Calculated properties

We ran HSE on formic acid (CH₂O₂) and found that its calculated band gap Eg is 6.94 eV.
We ran r²SCAN on half-Heusler HfIrAs (space group F-43m) and found that its formation energy from the elements is -1.00 eV atom⁻¹.
We ran r²SCAN on calcium silver phosphide (CaAg₄P₂) (space group No. 65) (remark: metallic, and in good metals electrons carry most of the heat) and found that its B/G is 3.02, its longitudinal wave velocity is 4.25 km/s, its transverse elastic wave velocity vt is 2.04 km/s, its mean sound velocity vm is 2.29 km/s, its ΘD is 259 K and its minimum lattice contribution to the thermal conductivity is 0.67 W/(m K).
We ran r²SCAN on PuAuSbH (space group P4/nmm) and found that its modulus of the Pu atomic spin moment with SO coupling is 4.42 μ_B.
We ran HSE on rubidium titanium chloride (RbTiCl₃) (space group No. 12) and found that its calculated band gap Eg is 2.33 eV.
We ran r²SCAN on AgCu3F7 (space group P-1) and found that its B/G is 2.21, its longitudinal wave velocity is 3.84 km/s, its transverse elastic wave velocity vt is 2.04 km/s, its mean sound velocity vm is 2.28 km/s, its ΘD is 291 K and its minimum lattice contribution to the thermal conductivity is 0.81 W/(m K).
We ran r²SCAN on CsTc(PO4)2 (space group R-3) and found that its magnetization M is 0.17 μ_B/atom.
We ran r²SCAN on niobium telluride (Nb₅Te) (space group No. 65) and found that its reflectivity (450 nm) is 55 %, its reflectivity (550 nm) is 56 %, its reflectivity (633 nm) is 60 % and its reflectivity (650 nm) is 61 %.